Computed values

* amorphous In-Ga oxide (In:Ga = 2:1), In atom (bonded to 5 O; 2.54 Å from the defect) at interstitial H (charge +1; as a hydroxyl; nearest metals In at 2.5 Å, In at 2.7 Å, Ga at 2.7 Å, In at 2.7 Å and In at 2.9 Å): r2SCAN (remark: not checked against measurements; a learned potential made the glass; without the cell's charged background, about 0.2 eV higher per unit of positive charge; with the core hole its sign may differ) initial-state In 1s core-level binding energy shift relative to the In average in the defect-free film -0.03 eV, initial-state contribution to the In 1s binding energy shift, referenced to the same atom with no defect present 0.40 eV
* amorphous multicomponent oxide with In, Ga and Zn cations in a mole ratio of 2:1:3, In atom (bonded to 6 O; 3.60 Å from the defect) at an O vacancy holding one H (charge -1; as H on metal; the missing O was bonded to 2 In and 2 Zn; nearest metals Zn at 1.5 Å, In at 1.7 Å, Zn at 2.1 Å, In at 2.5 Å and In at 3.5 Å): r2SCAN (remark: not checked against measurements; a learned potential made the glass; it may ionize in a larger cell; metals trap two of the electrons, and in HSE06 such forms are almost never as stable as charge +1; without the cell's charged background, about 0.2 eV higher per unit of positive charge; with the core hole its sign may differ) initial-state In 1s core-level binding energy shift relative to the In average in the defect-free film -0.37 eV, initial-state contribution to the In 1s binding energy shift, referenced to the same atom with no defect present -0.05 eV